Calculated properties

scalar-relativistic MP2 run on an isolated pair of neutral Si and Pt atoms, lowest electronic state found, relative to the separate atoms (remark: not checked against measurements) finished: interaction energy (0.5 Å apart) = 1563.9 eV, interaction energy (0.6 Å apart) = 865.5 eV, interaction energy (0.7 Å apart) = 512.3 eV, interaction energy (0.8 Å apart) = 314.8 eV
scalar-relativistic r²SCAN run on an isolated pair of neutral Rb and Lu atoms, lowest electronic state found, relative to the separate atoms (remark: not checked against measurements) finished: interaction energy (1.4 Å apart) = 44.53 eV, interaction energy (1.5 Å apart) = 31.21 eV, interaction energy (1.6 Å apart) = 22.13 eV, interaction energy (1.8 Å apart) = 11.38 eV, interaction energy (2 Å apart) = 5.995 eV, interaction energy (2.2 Å apart) = 3.164 eV
scalar-relativistic LDA run on pair of neutral Si and Mo atoms in vacuum, most stable electronic state found, E = 0 for the dissociated atoms (remark: not checked against measurements) finished: interaction energy (1.8 Å apart) = -1.331 eV, interaction energy (2 Å apart) = -3.014 eV, interaction energy (2.2 Å apart) = -3.267 eV
scalar-relativistic Hartree-Fock run on pair of neutral O and Y atoms in vacuum, most stable electronic state found, E = 0 for the dissociated atoms (remark: not checked against measurements) finished: interaction energy (1 Å apart) = 41.07 eV, interaction energy (1.1 Å apart) = 22.60 eV, interaction energy (1.2 Å apart) = 11.61 eV, interaction energy (1.3 Å apart) = 4.873 eV, interaction energy (1.4 Å apart) = 0.681 eV, interaction energy (1.5 Å apart) = -1.874 eV
scalar-relativistic CCSD(T) run on pair of neutral V and Co atoms in vacuum, most stable electronic state found, E = 0 for the dissociated atoms (remark: not checked against measurements) finished: interaction energy (0.25 Å apart) = 6925.0 eV, interaction energy (0.3 Å apart) = 4432.8 eV, interaction energy (0.4 Å apart) = 2117.0 eV, interaction energy (0.45 Å apart) = 1536.6 eV, interaction energy (0.5 Å apart) = 1078.1 eV, interaction energy (0.6 Å apart) = 540.9 eV
scalar-relativistic r²SCAN run on an isolated pair of neutral Si and Cu atoms, lowest electronic state found, relative to the separate atoms (remark: not checked against measurements) finished: interaction energy (1.1 Å apart) = 32.87 eV, interaction energy (1.2 Å apart) = 20.31 eV, interaction energy (1.3 Å apart) = 12.33 eV, interaction energy (1.4 Å apart) = 7.101 eV, interaction energy (1.5 Å apart) = 3.612 eV, interaction energy (1.6 Å apart) = 1.140 eV
scalar-relativistic ωB97M-V run on pair of neutral Pd and Xe atoms in vacuum, most stable electronic state found, E = 0 for the dissociated atoms (remark: not checked against measurements) finished: interaction energy (0.8 Å apart) = 695.3 eV, interaction energy (0.9 Å apart) = 444.6 eV, interaction energy (1 Å apart) = 282.7 eV, interaction energy (1.1 Å apart) = 179.3 eV, interaction energy (1.2 Å apart) = 114.2 eV, interaction energy (1.3 Å apart) = 73.30 eV
scalar-relativistic Hartree-Fock run on pair of neutral He and Xe atoms in vacuum, most stable electronic state found, E = 0 for the dissociated atoms (remark: the same calculation in r2SCAN missed its lab check on noble gases' repulsion below 80 eV) finished: interaction energy (1.4 Å apart) = 10.70 eV, interaction energy (1.5 Å apart) = 8.103 eV, interaction energy (1.6 Å apart) = 6.103 eV, interaction energy (1.8 Å apart) = 3.399 eV, interaction energy (2 Å apart) = 1.851 eV, interaction energy (2.2 Å apart) = 0.990 eV
scalar-relativistic r²SCAN run on pair of neutral Be and In atoms in vacuum, most stable electronic state found, E = 0 for the dissociated atoms (remark: not checked against measurements) finished: interaction energy (1.5 Å apart) = 5.748 eV, interaction energy (1.6 Å apart) = 3.736 eV, interaction energy (1.8 Å apart) = 1.365 eV, interaction energy (2 Å apart) = 0.157 eV, interaction energy (2.2 Å apart) = -0.538 eV, interaction energy (2.4 Å apart) = -0.791 eV
scalar-relativistic ωB97M-V run on an isolated pair of neutral Cl and I atoms, lowest electronic state found, relative to the separate atoms (remark: not checked against measurements) finished: interaction energy (2 Å apart) = -1.039 eV, interaction energy (2.2 Å apart) = -2.238 eV
scalar-relativistic Hartree-Fock run on pair of neutral He and Ta atoms in vacuum, most stable electronic state found, E = 0 for the dissociated atoms (remark: not checked against measurements; lacks spin-orbit coupling, which matters here) finished: interaction energy (1.2 Å apart) = 9.408 eV, interaction energy (1.3 Å apart) = 6.051 eV, interaction energy (1.4 Å apart) = 3.862 eV, interaction energy (1.5 Å apart) = 2.489 eV, interaction energy (1.6 Å apart) = 1.643 eV, interaction energy (1.8 Å apart) = 0.826 eV
scalar-relativistic LDA run on an isolated pair of neutral Ni and Re atoms, lowest electronic state found, relative to the separate atoms (remark: not checked against measurements) finished: interaction energy (0.8 Å apart) = 401.1 eV, interaction energy (0.9 Å apart) = 231.1 eV